DFT results

Calculations on an O atom (bonded to 2 In, 1 Ga and 1 Zn; 3.16 Å from the defect) at an O vacancy holding two H (charge +2; as one H on metal and a hydroxyl; the missing O was bonded to 2 In and 1 Ga; nearest metals Ga at 1.9 Å, In at 2.0 Å, In at 2.3 Å, Ga at 3.3 Å and Zn at 3.6 Å) in a-InGaZnO4 cooled at a rate of 3 × 10¹² K/s with LAK on r2SCAN geometries (remark: such values missed their lab check; a learned potential made the glass) yield a quadrupole coupling C_Q of ¹⁷O of 2.54 MHz.